[AM05] beta1-Ni3Si (remark: doubtful): DOS near EF (about ±0.2 eV) = 0.449 states/eV per atom
[DFT (r2SCAN)] ordered InP0.5Sb0.5 in R-3m: DOS near EF (about ±0.2 eV) = 0.449 states/eV per atom, average Fermi velocity = 7.850 10⁵ m/s, Voigt–Reuss–Hill shear modulus = 26.58 GPa, Young's modulus (Voigt–Reuss–Hill average) = 70.25 GPa, elastic constant C11 = 100.7 GPa, elastic constant C12 = 51.47 GPa